DFT results

crystal, space group, case, functional, remark, result
monoclinic AlMo6, C2/m, -, PBEsol, -, density of states N(E) averaged over approximately E_F ± 0.4 eV 0.664 states/eV per atom
WPtAl, I-4m2, "Ge substituting for Al (next to 6 Pt and 6 W), 1 in 8", HSE06, -, density of states N(E) averaged over approximately E_F ± 0.4 eV 0.340 states/eV per atom
cubic SrCa3Pt, Pm-3m, -, SCAN, -, density of states N(E) averaged over approximately E_F ± 0.4 eV 0.644 states/eV per atom
Si8Ge5Sn3, P1, "neutral Ge vacancy (site 2 of 5), 32-atom cell", BEEF-vdW, -, density of states N(E) averaged over approximately E_F ± 0.4 eV 0.191 states/eV per atom
Fe4Ni3, P-1, -, r2SCAN, -, density of states N(E) averaged over approximately E_F ± 0.4 eV 0.680 states/eV per atom; spin polarisation near the Fermi level -60.17 %; highest spin magnetic moment among all atomic sites 2.951 μ_B
hexagonal Mg10Zn3Ga3, P-62m, "point defect Sn_Mg (next to 3 Ga, 2 Mg and 3 Zn), 1 in 20", vdW-DF3-opt2, doubtful, density of states N(E) averaged over approximately E_F ± 0.4 eV 0.340 states/eV per atom
RuSn2, I4/mcm, "Pt substituting for Ru, 1 in 8", r2SCAN, -, density of states N(E) averaged over approximately E_F ± 0.4 eV 0.534 states/eV per atom
triclinic Sn4Si4C3Ge5, P1, "point defect As_Ge (site 1 of 5), 1 in 10", r2SCAN, -, density of states N(E) averaged over approximately E_F ± 0.4 eV 0.141 states/eV per atom
orthorhombic LiCu3AgZn4, Imm2, -, r2SCAN, -, density of states N(E) averaged over approximately E_F ± 0.4 eV 0.256 states/eV per atom; formation energy referenced to the I4/mmm phases of LiAg4Zn4 and LiCu4Zn4 20.08 meV atom⁻¹
monoclinic La3YSn4, Cm, -, r2SCAN, -, density of states N(E) averaged over approximately E_F ± 0.4 eV 0.675 states/eV per atom; Hill shear modulus 32.70 GPa; modulus of elasticity (Hill average) 83.28 GPa; formation energy referenced to the Cmcm phases of LaSn and YSn 17.91 meV atom⁻¹; Poisson's ratio (Voigt–Reuss–Hill average) 0.273; polycrystalline longitudinal elastic wave velocity v_l 4.005 km s⁻¹
tetragonal MnFeZrSi2, I-4m2, "point defect Ti_Zr, 1 in 5", HSE06, -, density of states N(E) averaged over approximately E_F ± 0.4 eV 0.294 states/eV per atom; spin polarisation near the Fermi level -9.54 %; total spin moment per cell 28.15 μ_B; highest spin magnetic moment among all atomic sites 3.453 μ_B
delta′-Ti2N, I41/amd, "Nb substituting for Ti, 2.78% Nb", r2SCAN, -, density of states N(E) averaged over approximately E_F ± 0.4 eV 0.461 states/eV per atom
Hf2S, P63/mmc, -, rev-vdW-DF2, -, density of states N(E) averaged over approximately E_F ± 0.4 eV 0.475 states/eV per atom
triclinic La3Ga3Al, P-1, -, MS0, -, density of states N(E) averaged over approximately E_F ± 0.4 eV 0.664 states/eV per atom
tetragonal NbVAl6, P4/mmm, -, HSE06, -, density of states N(E) averaged over approximately E_F ± 0.4 eV 0.135 states/eV per atom
monoclinic MgYRh2SnSi, C2/m, -, HSE06, -, density of states N(E) averaged over approximately E_F ± 0.4 eV 0.359 states/eV per atom